Simulation summary

r²SCAN run on antiperovskite Sc3InN in Pm-3m, (110) surface finished: work function = 2.80 eV
r²SCAN run on hexagonal Ni2In in P63/mmc, (10-11) surface, no spin finished: work function = 4.39 eV
r²SCAN run on Hf2ZrSi2(201) surface in No. 127 finished: work function = 4.06 eV
r²SCAN run on Hf5CuSn3(11-22) surface in No. 193 finished: work function = 3.97 eV
r²SCAN run on Ca3MgO(310) surface in No. 221 finished: work function = 2.86 eV
r2SCAN+rVV10 run on Bi4Cu4O4S5(001) surface in No. 10 finished: work function = 6.16 eV
r²SCAN run on MgZrRh2(103) surface in No. 123 finished: work function = 3.86 eV
r²SCAN run on CuAl(011) surface in No. 51 finished: work function = 4.38 eV
r²SCAN run on pyrochlore Lu2Ge2O7 in Fd-3m, (211) surface finished: work function = 5.32 eV
r²SCAN run on MgFeIr2(331) surface in No. 225 finished: work function = 4.27 eV
r²SCAN run on CaGdO2 in R-3m, (10-17) surface finished: work function = 2.92 eV
r²SCAN run on Sc3Hf2B4N3(10-14) surface in No. 194 finished: work function = 3.46 eV
r²SCAN run on MnPtB(111) surface in No. 63 finished: work function = 4.90 eV
r2SCAN+D4 run on Nb2Sb3S4 in P-1, (001) surface finished: work function = 6.15 eV
r²SCAN run on CsCl-type YPd(221) surface finished: work function = 3.12 eV
r2SCAN+D4 run on YTe3(010) surface in No. 63 finished: work function = 4.95 eV